At the DFT (PBEsol) level, hexagonal BrIn₂Sb (space group P6̄m2, no. 187) (remark: doubtful: it includes the strain energy of another functional's geometry) shows an enthalpy of formation of -0.1 eV atom⁻¹.